Rh_1 on Pd(111) was studied in transition-state theory on RPBE with PBEsol's prefactor (remark: the same calculation in r2SCAN+rVV10 missed its lab check on barriers; the slab's magnetism may be an artefact; only a scale, as the barrier is under 3 kT), where its per-path rate constant for hopping in the lowest-barrier direction at 100 °C equals 1.3e+11 s⁻¹, its per-path rate constant for hopping in the lowest-barrier direction at 250 °C equals 2.9e+11 s⁻¹ and its per-path rate constant for hopping in the lowest-barrier direction at 400 °C equals 4.7e+11 s⁻¹.
The band of the Si-O stretch of OH bonded to Si (the higher in wavenumber of 2 such; one mode per cell) at the reacting site after the step O-H* + HfCp(NMe2)3 → O-Hf(C5H5)(NMe2)2* + HNMe2 on (101)-oriented alpha-cristobalite SiO2 with 4.9 Q3 Si-OH surface sites per nm² (slab model with a cell area of 1.6 nm²) was studied in PBEsol (remark: not checked against measurements; the product may have lower forms), where its IR intensity per cell with the field normal to the surface equals 24 km/mol.